Calculations on a thin film exposing the (001) face of intermetallic CaZnSn (about 8 Å thick (on the ordered crystal's own axes), with Cd for the outermost Ca) with PBEsol yield a mean nearest-neighbour (NN) spacing of 2.729 Å, an out-of-plane distance between the outermost atoms of 5.948 Å and a nearest-neighbor distance between a substituted site and the rest of the film of 2.729 Å.